First-principles data

c-silicon, point defect Nb$_{\mathrm{Si}}$, charge 0, spin 1/2, about D2d symmetry, nucleus: Nb with 4 Si at 2.51 to 2.52 Å, part of the defect and with the most spin
functional: r2SCAN on HSE06 geometries
remark: not checked against measurements
⁹³Nb quadrupole coupling constant e²Qq/h: -34.1 MHz